DFT results

## decomposition of surface-bound SiCl<sub>2</sub>SiCl<sub>3</sub> to surface-bound SiCl<sub>3</sub> and SiCl<sub>2</sub> on silicon-terminated tetragonal MoSi<sub>2</sub>(112)
harmonic transition-state theory on optB88-vdW//rev-vdW-DF2 results
remark: the same calculation in rev-vdW-DF2 missed its lab check on barriers; only an estimate, as no saddle converged
200 °C forward rate constant, log10(k/s⁻¹): 4.9
300 °C forward rate constant, log10(k/s⁻¹): 6.2
400 °C forward rate constant, log10(k/s⁻¹): 7.1
base-10 logarithm of the per-site reverse rate constant in s⁻¹ at 300 °C and unit coverages: 2.6